CCaCo (P4/nmm) by PET-OMat-S (machine-learned potential) => stiffness matrix element C44 28.32 GPa, νH 0.213, isotropic aggregate VP 5.886 km s⁻¹, S-wave velocity of the polycrystalline material 3.555 km s⁻¹, Debye characteristic temperature from elastic data 466.8 K
AlCd₂Cu₅ (I4/mmm) by r2SCAN+SOC => ΔHf -0.05 eV/atom
ScGeSe3 (Cmc21) by rev-vdW-DF2 => density of states within about 0.2 eV of the Fermi energy 0.291 states/eV per atom
S₄Se₂TiV₂ (P3m1) by r2SCAN+rVV10 => ΔHf -1.08 eV/atom
C₄H₁₀N₁₂O₈ (C2/c), under 6 GPa pressure by HSE06+D3(BJ) => calculated E_gap 4.07 eV
Cd₂GaLiSe₄ (I4̄2m) by MACE-MPA-0+D3(BJ) (machine-learned potential) => bulk modulus 43 GPa
carbon dioxide (CO₂) (Pbcn), under 1 GPa pressure by SCAN0 => calculated E_gap 9.46 eV
MoRuCoAl (Pmmm), on the lattice of TaRuCoAl by HSE06 hybrid DFT => density of states within about 0.2 eV of the Fermi energy 0.257 states/eV per atom, near-EF spin polarization 42.96 %, largest atomic spin magnetic moment 1.846 μB